Calculated properties

According to r²SCAN, a neutral H_i center in tetragonal ScZn2Ge (P4/mmm) (32-atom cell) has a density of states N(E) averaged over approximately EF ± 0.4 eV of 0.278 states/eV per atom.

According to GGA-PBEsol, a neutral Cd vacancy (site 2 of 5) in PbCd5S2Se4 (Cm) (36-atom cell, from the pure elements) has a defect formation energy of 1.8 eV.